Calculated properties

When BaAs₃ [P2₁/c] is calculated with DFT-PBEsol, the electron band mass is 0.63 m₀.
We ran r2SCAN-L on Ga₅AlP₃As₃ [P3m1] and found that its electron band mass is 0.12 m₀.
We ran HLE17 on InO [P4₁2₁2] and found that its electron band mass is 0.68 m₀.
We ran DFT-PBEsol on RaBi₂O₆ [P3̄1m] and found that its electron band mass is 0.38 m₀.
When paratellurite (TeO₂) (biaxially strained by +3% in the (001) plane) is calculated with DFT-HSE06, the electron band mass is 0.87 m₀.
We ran HSE06+D3(BJ) on C5H8N4O4 [Cc] (at 6 GPa) and found that its electron band mass is 3.25 m₀.
When spinel ZnGa₂O₄ [Fd3̄m] (+0.8% uniaxial strain parallel to [001]) is calculated with vdW-DF3-opt1, the electron band mass is 0.23 m₀.
We ran DFT-PBEsol on CaLaBiZrO₆ [R3] (remark: doubtful) and found that its electron band mass is 0.94 m₀.
We ran r2SCAN+D3(BJ) on C10H14N4O3 [P-1] (remark: doubtful: the cell isn't fully relaxed) and found that its electron band mass is 1.60 m₀.
We ran DFT-r2SCAN on tetragonal perovskite SrSnO₃ (biaxially strained by +1.5% in the (001) plane) and found that its electron band mass is 0.29 m₀.
When Na₃TeF [Pm3̄m] ((001) in-plane biaxial strain of +1.5%, no out-of-plane cell relaxation) is calculated with WC, the electron band mass is 0.23 m₀.
When C4H12F4O2S2Pb2 [P-1] (at 4.5 GPa) is calculated with rVV10 (remark: doubtful), the electron band mass is 1.68 m₀.
When fluorite CaF₂ is calculated with DFT-r2SCAN, the electron band mass is 0.56 m₀.
We ran DFT-PBEsol on Mg₂HgZn₂S₅ [I4̄m2] (at the lattice parameters of Mg₂HgZn₂Se₅) and found that its electron band mass is 0.16 m₀.
When C₁₆H₁₀ZnN₄O₂ [P1̄] (pressurized to 4 GPa) is calculated with DFT-r2SCAN (remark: doubtful), the electron band mass is 5.16 m₀.
We ran SCAN on CsKH₂Cl₄ [I422] (at the lattice parameters of CsKH₂Br₄) and found that its electron band mass is 0.47 m₀.
When LiLa₂FeO₆ [R3̄] (biaxially strained by -2% in the (112̄0) plane) is calculated with DFT-r2SCAN (remark: not the ground state; doubtful), the electron band mass is 1.45 m₀.
When okayamalite (Ca₂B₂SiO₇) (+2% uniaxial strain parallel to [100]) is calculated with GLLB-SC, the electron band mass is 0.56 m₀.
When SnSiO₄ [R3m] is calculated with OFR2, the electron band mass is 0.55 m₀.
When CsScTe₂ [Ama2] is calculated with TPSS (remark: doubtful), the electron band mass is 2.08 m₀.
When Pb₂AlNbO₆ [Fm3̄m] is calculated with optB88-vdW (remark: doubtful), the electron band mass is 0.59 m₀.
When BeO [P42/mnm] (-2% uniaxial strain along [100]) is calculated with DFT (LDA), the electron band mass is 0.62 m₀.
We ran GLLB-SC on YTaO₄ [P4̄m2] (remark: doubtful) and found that its electron band mass is 1.07 m₀.
When Ca4TiN4 [P-1] (-3% uniaxial strain along [001]) is calculated with DFT-r2SCAN, the electron band mass is 0.55 m₀.
We ran r2SCAN+D3(BJ) on SiCl₂F₃I [Cmce] (pressurized to 2 GPa) and found that its electron band mass is 1.49 m₀.
We ran mBJ on Mg₂Hg₂S₃Se [R3m] and found that its electron band mass is 0.22 m₀.
When La₃Y₂LuO₉ [P3m1] ((101̄0) in-plane biaxial strain of -2.25%, no out-of-plane cell relaxation) is calculated with DFT-PBEsol, the electron band mass is 1.89 m₀.
We ran WC on BaSrSc4O8 [P-31m] and found that its electron band mass is 0.45 m₀.
When TeSeO4 [Ima2] (-4.5% biaxial strain in the (100) plane, other dimensions held) is calculated with DFT-r2SCAN, the electron band mass is 0.45 m₀.
When C₅₁H₃₃Cl₃O₄S₄ [P1] (pressurized to 2 GPa) is calculated with DFT (LDA), the electron band mass is 4.64 m₀.
When RbKH₂S₂O₆ [P1] is calculated with DFT-r2SCAN, the electron band mass is 1.46 m₀.
When Mg3TeSe2 [Immm] (+1% biaxial strain in the (010) plane) is calculated with DFT-r2SCAN, the electron band mass is 0.27 m₀.